[r2SCAN meta-GGA] cubic Rb2ReCl6 in Fm-3m: net magnetization = 0.33 μ_B/atom
[HSE06 hybrid DFT] orthorhombic TiNi5 in Cmmm, +1.5% biaxial strain parallel to (001): density of states within about 0.2 eV of the Fermi energy = 0.490 states/eV per atom, E_strain = 4.119 meV atom⁻¹, direction-averaged in-plane stress σip (positive for tension) = 3.650 GPa